Calculated properties

amorphous InGaZnO4 (cooled at 270 K/ps), O atom (of a hydroxyl; neighbours In at 2.18 Å (which has 5 O), In at 2.20 Å (5 O), Zn at 2.45 Å (4 O); H at 0.990 Å; 0.99 Å from the defect) at an O vacancy holding two H (charge +2; as one H on metal and a hydroxyl; the missing O was bonded to 2 In and 2 Ga; nearest metals Ga at 1.8 Å, In at 2.0 Å, Ga at 2.4 Å, In at 2.6 Å and In at 3.7 Å) | LAK on r²SCAN geometries (remark: such values missed their lab check; a learned potential made the glass) | quadrupole coupling C_Q of ¹⁷O: -5.35 MHz | field-gradient asymmetry η: 0.23